Simulation summary

[r2SCAN meta-GGA] alpha-quartz SiO2 (P3221), As on Si's site next to Zr on Si's site, net spin 1 μB at charge 0 and 0 μB at charge -1 (remark: one charge is never the lowest (negative U); from an extrapolated curve; such barriers missed their lab check, and real ones can be far lower): hole capture barrier E_b (classical, CCD, initial charge state q = -1) = 0.51 eV
[DD-r2SCAN] cubic GaAs, pair made of a gallium vacancy defect and silicon incorporated on the arsenic sublattice, total spin moment of 0 μB in the -2 charge state and 1 μB in the -3 charge state (remark: the pair isn't bound at some charges; such barriers missed their lab check, and real ones can be far lower): classical barrier for electron capture at charge state -2 (configuration-coordinate diagram) = 0.02 eV, Marcus electron-capture barrier, q = -2 = 0.02 eV, Marcus barrier for hole capture in charge state -3 = 1.56 eV
[DD-r2SCAN] 4H-SiC (P63mc), Mg on Si's site next to Ti on Si's site, on the quasi-cubic site of Si and the quasi-cubic site of Si, net spin 2 μB at charge 0 and 1 μB at charge -1 (remark: the spin is unsure; from an extrapolated curve; such barriers missed their lab check, and real ones can be far lower): hole capture barrier E_b (classical, CCD, initial charge state q = -1) = 0.24 eV
[DD-r2SCAN] periclase (MgO), gold incorporated on the magnesium sublattice, total spin moment of 0 μB in the +3 charge state and 1 μB in the +2 charge state (remark: such barriers missed their lab check, and real ones can be far lower): hole capture barrier E_b (classical, CCD, initial charge state q = +2) = 0.00 eV, Marcus barrier for hole capture in charge state +2 = 0.00 eV
[r2SCAN meta-GGA] wurtzite ZnO (P63mc), P on O's site, net spin 0 μB at charge +3 and 1 μB at charge +2, in a metastable form at charge +3 (remark: the same atoms are lower as another defect; it has rearranged away from the named sites; one charge is never the lowest (negative U); one vibration describes it poorly; from an extrapolated curve; such barriers missed their lab check, and real ones can be far lower): classical barrier for electron capture at charge state +3 (configuration-coordinate diagram) = 1.06 eV, Marcus electron-capture barrier, q = +3 = 0.29 eV, hole capture barrier E_b (classical, CCD, initial charge state q = +2) = 1.24 eV, Marcus barrier for hole capture in charge state +2 = 0.08 eV
[HISS] alpha-Al₂O₃ (R3̄c), platinum incorporated on the aluminum sublattice, total spin moment of 1 μB in the +2 charge state and 0 μB in the +1 charge state (remark: such barriers missed their lab check, and real ones can be far lower): hole capture barrier E_b (classical, CCD, initial charge state q = +1) = 0.11 eV, Marcus barrier for hole capture in charge state +1 = 0.12 eV
[HSE06 hybrid DFT] InGaZnO₄ (P2/m), pair made of a zinc vacancy defect and tin incorporated on the indium sublattice, cation-ordered structure, In site coordinated by 6 O, average distance 2.19 Å, total magnetic moment 1 μB for q = 0 and 0 μB for q = -1 (remark: one charge is never the lowest (negative U); the carrier changes its orbital on the way; from an extrapolated curve; such barriers missed their lab check, and real ones can be far lower): hole capture barrier E_b (classical, CCD, initial charge state q = -1) = 0.01 eV
[HSE06 hybrid DFT] wurtzite GaN (P63mc), Mg on Ga's site next to a vacancy of Ga, net spin 0 μB at charge 0 and 1 μB at charge -1, in a metastable form at charge -1 (remark: a lower electronic state was found; such barriers missed their lab check, and real ones can be far lower): classical barrier for electron capture at charge state 0 (configuration-coordinate diagram) = 0.03 eV, Marcus electron-capture barrier, q = 0 = 0.02 eV, Marcus barrier for hole capture in charge state -1 = 0.18 eV